{"formula": "m-HfO2", "case": "defect pair of a substitutional La impurity at the Hf site and a substitutional Zr impurity at the Hf site, charge +2, spin 3/2, about C1 symmetry, nucleus: La with 7 O at 2.34 to 2.42 Å, part of the defect, 4.31 Å from the atom with the most spin", "xc": "HSE06", "remark": "the isotropic part lacks core polarization", "eigenvalue of the ¹³⁹La hyperfine interaction tensor with the smallest absolute value [MHz]": 47.3, "intermediate-magnitude principal value of the ¹³⁹La hyperfine tensor [MHz]": 68.7, "largest-magnitude principal value of the ¹³⁹La hyperfine tensor [MHz]": 86.7}
{"formula": "hexagonal La2O3", "sg": "P-3m1, no. 164", "case": "substitutional Zn impurity at the La site, charge 0, spin 1/2, about Cs symmetry, nucleus: La with 7 O at 2.31 to 2.70 Å, 2.7 Å from the atom with the most spin", "xc": "HSE06", "remark": "a lower, rearranged state exists; the isotropic part lacks core polarization", "eigenvalue of the ¹³⁹La hyperfine interaction tensor with the smallest absolute value [MHz]": -31.1, "intermediate-magnitude principal value of the ¹³⁹La hyperfine tensor [MHz]": -31.3, "largest-magnitude principal value of the ¹³⁹La hyperfine tensor [MHz]": 43.6}
{"formula": "HfZrO4", "sg": "Pc, no. 7", "case": "defect pair of a substitutional La impurity at the Hf site and a substitutional Mg impurity at the Hf site, polar orthorhombic phase, Hf and Zr in alternate (001) planes, charge 0, spin 1/2, about C1 symmetry, nucleus: La with 8 O at 2.20 to 2.98 Å, part of the defect, 4.46 Å from the atom with the most spin", "xc": "HSE06", "remark": "a lower, rearranged state exists; the isotropic part lacks core polarization", "eigenvalue of the ¹³⁹La hyperfine interaction tensor with the smallest absolute value [MHz]": -0.21, "intermediate-magnitude principal value of the ¹³⁹La hyperfine tensor [MHz]": -0.35, "largest-magnitude principal value of the ¹³⁹La hyperfine tensor [MHz]": 1.08}